First-principles data

[r²SCAN] amorphous InGaZnO4 (cooled at 3 K/ps), 14 O atoms (those within 4 Å of the defect) at interstitial H (charge -1; as H on metal; nearest metals Ga at 1.7 Å, Zn at 1.9 Å, Ga at 2.4 Å, Ga at 2.6 Å and Ga at 3.2 Å) (remark: not checked against measurements; a learned potential made the glass; usually not the lowest form at this charge; without the cell's charged background, about 0.2 eV higher per unit of positive charge): mean initial-state ΔEB(O 1s) relative to the same atoms with no defect = -0.20 eV